Calculated properties

LAK with a full core hole on r²SCAN geometries gives an O atom (of a hydroxyl; neighbours Zn at 1.93 Å (which has 4 O), In at 2.13 Å (6 O), Zn at 2.17 Å (5 O); H at 0.979 Å; 0.98 Å from the defect) at interstitial H (charge +1; as a hydroxyl; nearest metals Zn at 2.2 Å, Zn at 2.4 Å, In at 2.5 Å, Ga at 2.7 Å and Ga at 2.8 Å) in a-InGaZnO4 (broadened by 1 eV, energy scale aligned to the experimental peak of ZnO) (remark: such values missed their lab check; a learned potential made the glass) an O K-edge onset energy (σ = 0.25 Mb) of 533.93 eV, a center of gravity of the O K-edge absorption from 528 to 548 eV of 539.62 eV and an energy position E_max of the only O K-edge XAS maximum of 538.7 eV.